- Zn6AuNiRh4 (I4/mmm): MACE-MPA-0 (machine-learned potential) enthalpy of formation -0.3 eV per atom